Computed values

crystal  system  functional  remark  result
the transition state for diffusion of N into the Co/Si-terminated CoSi(100) surface  1.3 N atoms/nm², between its most stable site up to 2.15 Å deep and that 2.15 to 4.3 Å deep  rev-vdW-DF2  -  largest displacement of a host atom 0.67 Å; strain energy of the host lattice 1.64 eV
an extra Ni atom in amorphous Zn2SiO4  charge +2, mean over cells' lowest sites  DFT (r2SCAN)  a learned potential made the glass  Bader charge of Ni 1.33 e; net spin moment 2 μB
single nickel atom on the (100) face of molybdenum  -  RPBE  the same calculation in r2SCAN+rVV10 missed its lab check on barriers; probably depends on the cell's size  barrier for exchange with a surface atom 1.045 eV
short-circuited Ir(111)/Hf0.5Zr0.5O2(111)/Ir(111) capacitor with the film in the ferroelectric Pca2_1 phase  6 cation planes thick, ordered alloy, fcc Ir strained to fit the film, abrupt single-domain model, polarization counted from cubic fluorite, with 1 O removed for each outermost cation at its top interface, at the bottom electrode  LDA on r2SCAN+rVV10 geometries  the same calculation in r2SCAN+rVV10 missed its lab check; includes any change in the interface's bonding  change in the electron barrier on polarization switching (pointing away from the electrode minus toward it) -0.18 eV
*CH3OH → *CH3O + *H on Ru(0001) predosed with fluorine to 11.8 atoms nm⁻²  cell cross-section 1.02 nm^2  rev-vdW-DF2  not checked against measurements  reaction energy (each species adsorbed separately) 0.85 eV
atomic fluorine incorporated interstitially just below the (111)-oriented Pd surface  fluorine overlayer of 5.0 atoms/nm² (3 per cell), most loosely bound atom at its most stable interstitial site 2.15–4.3 Å deep, others left adsorbed  RPBE on rescaled rev-vdW-DF2 geometries  the same calculation in rev-vdW-DF2 missed its lab check on pure metals; a host atom moved far off its site  energy relative to F on the surface 2.39 eV
F on N's site with added H near the interface of Al2O3 on GaN(0001)  in the GaN, 6.2 Å away from interface 1 with Al2O3, gallium face (0001)  hybrid DFT (HSE06)  one site in one model; this method missed its lab check  transition level above valence band of GaN (+3/+1) 1.34 eV
oxidative attack of H2O2 on the Si–Si bond of SiH2(SiH3)–SiH3 (a cluster representing silicon) in water  1 extra explicit H2O, 1 M etchant, multistep oxidation  PBE0-D3(BJ)/SMD//B3LYP-D4  this method missed its lab check  Gibbs energy of the reactant complex relative to the separated reactants (25 °C) 25.7 kJ/mol; Gibbs energy of the first transition state relative to the separated reactants (Si-O forms, 25 °C) 139.0 kJ/mol; Gibbs energy of the intermediate relative to the separated reactants (with the bond whole, 25 °C) 133.5 kJ/mol; Gibbs energy of the second transition state relative to the separated reactants (Si-O forms, Si-Si breaks and O-O breaks, 25 °C) 134.4 kJ/mol; Gibbs energy of the product complex relative to the separated reactants (25 °C) -441.1 kJ/mol
amorphous In-Ga-Zn oxide (In:Ga:Zn = 1:4:1)  O atom (neighbours Ga at 1.91 Å (which has 5 O), Ga at 2.02 Å (4 O), In at 2.32 Å (6 O), In at 2.35 Å (6 O); 1.75 Å from the defect) at an O vacancy (charge +2; the missing O was bonded to 3 Ga; nearest metals Ga at 1.6 Å, Ga at 2.3 Å, Ga at 3.0 Å, Ga at 3.2 Å and Ga at 3.3 Å)  HSE06 on r2SCAN geometries  such values missed their lab check; a learned potential made the glass; includes a lasting rearrangement of the glass  quadrupole coupling C_Q of ¹⁷O -2.66 MHz; field-gradient asymmetry η 0.73
substitutional Zr at the Ta site 3.3 Å below the Si-terminated TaSi2(10-12) surface  -  RPBE on rescaled rev-vdW-DF2 geometries  the same calculation in rev-vdW-DF2 missed its lab check on pure metals  substitution energy (Zr taken from solid Zr, Ta returned to solid Ta) -0.11 eV; segregation energy (from the like site 4.2 Å deep, negative if this site is favored) -0.07 eV
alpha-quartz silica  pair made of B at the Si position and a Li interstitial defect, ground-state structure at each charge state q  DFT (r2SCAN)  one charge would lose its carrier to a band; not checked against measurements  transition level above valence band (+1/0) -0.06 eV; pressure coefficient of the transition level's height above the valence band (+1/0) -55 meV/GPa; pressure coefficient of the transition level's depth below the conduction band (+1/0) 148 meV/GPa
cubic yttria  pair made of Al at the Y position and Si at the Y position, charge 0, spin 1/2, on the Y site with 6 O at a mean 2.28 Å and the Y site with 6 O at a mean 2.28 Å, about C1 symmetry, nucleus: Y with 6 O at 2.20 to 2.72 Å, with the most spin  DD-PBE0 on HSE06 geometries  this charge is never the stable one  net spin on the atom (in its Voronoi cell) 0.243 electrons
cubic boron nitride  pair made of O at the N position and a H interstitial defect, charge +1, spin 1/2, about C3v symmetry, nucleus: N with 4 B at 1.54 to 1.57 Å, 4.54 Å from the atom with the most spin, mean of 3 alike  hybrid DFT (HSE06)  this charge is never the stable one  net p spin on the atom (in its PAW sphere) 0.005 electrons
aqueous reaction of HF2⁻ and NH4⁺ with SiF3-NHSiH3 (a model cluster for Si3N4) that breaks the Si–N bond  microsolvated by 3 additional H2O, c(preassociated etchant) = 1 mol/L, associative path  r2SCAN-D4/SMD//B3LYP-D4  this method missed its lab check  Gibbs energy of the third intermediate relative to the separated reactants (adduct, 25 °C) -61.0 kJ/mol; Gibbs energy of the fourth transition state relative to the separated reactants (2 H transfers, 25 °C) -48.4 kJ/mol
amorphous Si40O40N18C10H14 cell representing SiOCN with 11 at.% H  reaction Si-N + H2S → Si-SH + H-N of one molecule with one Si-N bond, N bound to 3 Si is displaced from Si with 2 O and 2 N ligands, at a single representative 1.81 Å bond forming Si–N–Si angles of 106° and 127°  transition-state theory on r2SCAN+rVV10  not checked against measurements; the glass is a bond-switching model; may be several orders of magnitude too high; no tunnelling or back reaction  log10 of the rate constant in s⁻¹ (once the molecule is beside the bond, 25 °C) -29.1; log10 of the rate per bond in s⁻¹ (in equilibrium with the gas at 1 bar, 25 °C) -30.7
I loss from SiH2I2* to give SiH2I* and I* on the Si-terminated (111) facet of NiSi2 already carrying 15.6 Si adatoms per nm²  cell cross-section 1.15 nm^2  RPBE//rev-vdW-DF2  the reactant is unbound in this method, so this means little  activation barrier from the adsorbed reactant 0.57 eV